## amorphous-phase InGaZnO₄, In atom (bonded to 5 O at 2.10 to 2.20 Å), no defects, quench #2
r2SCAN with semicore states results
remark: such values missed their lab check, which had only other elements; a learned potential made the glass
¹¹⁵In quadrupolar coupling constant C_Q: 216 MHz